Computed values

## LuOI [P4/nmm]
r2SCAN+rVV10 results
maximum phonon frequency: 616 cm^-1
highest long-wavelength LO phonon frequency ω_LO: 567 cm^-1
centroid of the phonon DOS: 222 cm^-1
Debye temperature Θ_D based on the mean phonon frequency ⟨ω⟩: 426 K
largest phonon DOS gap: 159 cm^-1
vibrational zero-point energy: 41.3 meV/atom